## decomposition of surface-bound BHCl to surface-bound BCl and hydrogen adatom on Ni(111)
RPBE//rev-vdW-DF2 results
activation barrier relative to the adsorbed reactant: 0.07 eV

## decomposition of surface-bound CH3CH2CHC to surface-bound CH3CHCHC and hydrogen adatom on Mo(110)
optB88-vdW//rev-vdW-DF2 results
remark: the same calculation in rev-vdW-DF2 missed its lab check
activation barrier relative to the adsorbed reactant: 0.37 eV

## decomposition of surface-bound BH2Br to surface-bound BHBr and hydrogen adatom on W(110)
RPBE//rev-vdW-DF2 results
activation barrier relative to the adsorbed reactant: 0.45 eV
transition-state level on the energy profile, with the gas-phase reactant as zero: -1.86 eV

## SiHCl(ads) → SiCl(ads) + H(ads) on NiSi(111) with mixed Ni/Si termination
rev-vdW-DF2 results
remark: this method missed its lab check; the saddle is mainly another motion than the bond's breaking
activation barrier relative to the adsorbed reactant: 0.28 eV

## reaction AlH(Me-amd)* → Al(Me-amd)* + H* on Al-terminated RuAl(100), Me-amd: N,N'-dimethylacetamidinate
optB88-vdW//rev-vdW-DF2 results
remark: the same calculation in rev-vdW-DF2 missed its lab check
activation barrier relative to the adsorbed reactant: 0.95 eV

## the reaction CH2N* → CH2* + N* on Al/Sc-terminated Al3Sc(111)
r²SCAN+rVV10//rev-vdW-DF2 results
remark: the same calculation in rev-vdW-DF2 missed its lab check
activation barrier relative to the adsorbed reactant: 1.18 eV

## the reaction CCHCHC* → 2 CHC* on Ru(10-15)
optB88-vdW//rev-vdW-DF2 results
remark: the same calculation in rev-vdW-DF2 missed its lab check
activation barrier relative to the adsorbed reactant: 0.84 eV

## surface decomposition of SiClI2* to SiClI* + I* on the Si termination of TaSi2(10-12)
rev-vdW-DF2 results
remark: this method missed its lab check
activation barrier relative to the adsorbed reactant: 0.09 eV

## surface decomposition of CH3OH* to CH2OH* + H* on the Al termination of Al3Ti(110)
optB88-vdW//rev-vdW-DF2 results
remark: the same calculation in rev-vdW-DF2 missed its lab check
activation barrier relative to the adsorbed reactant: 1.73 eV
transition-state level on the energy profile, with the gas-phase reactant as zero: 1.02 eV

## Pt(CH3)2(CO)2* → Pt(CH3)(CO)2* + CH3* on Si-terminated PtSi(011) (b < a < c)
optB88-vdW//rev-vdW-DF2 results
remark: the same calculation in rev-vdW-DF2 missed its lab check; it probably has a faster way to split
activation barrier relative to the adsorbed reactant: 0.35 eV
transition-state level on the energy profile, with the gas-phase reactant as zero: -1.09 eV

## CH3N(C)CH(ads) → CH3NC(ads) + CH(ads) on Co(0001)
r²SCAN+rVV10//rev-vdW-DF2 results
remark: the same calculation in rev-vdW-DF2 missed its lab check
activation barrier relative to the adsorbed reactant: 0.57 eV

## surface decomposition of SiHCl* to SiH* + Cl* on the Si termination of Mo5Si3(110)
RPBE//rev-vdW-DF2 results
activation barrier relative to the adsorbed reactant: 0.97 eV